Calculated properties

MgAl2O4 in the amorphous state, one Ar atom, most stable site in a single supercell, center 2.61 Å from the nearest unperturbed host atom, shortest guest–host distance d(Ar–O) = 2.78 Å, static by r2SCAN+rVV10 (remark: a learned potential made the glass) => Bader atomic charge Q(Ar) -0.04 e, maximum atomic displacement of the glass 0.19 angstrom, glass strain energy 0.13 eV
ZrSiO4 in the amorphous state, one Ar atom, at one cell's bottleneck, in a ring of 1 Zr, 6 Si and 7 O atoms, centred 1.68 Å from the nearest atom of the undisturbed glass, closest contact Ar to O 2.60 Å, at the transition state by r2SCAN+rVV10 (remark: a learned potential made the glass) => Bader atomic charge Q(Ar) -0.01 e, maximum atomic displacement of the glass 0.95 angstrom, glass strain energy 0.88 eV
CaMgSi2O6 in the amorphous state, one Ar atom, most stable site in a single supercell, center 2.42 Å from the nearest unperturbed host atom, shortest guest–host distance d(Ar–O) = 2.70 Å, static by r2SCAN+rVV10 (remark: a learned potential made the glass) => Bader atomic charge Q(Ar) -0.01 e, maximum atomic displacement of the glass 0.49 angstrom, glass strain energy 0.33 eV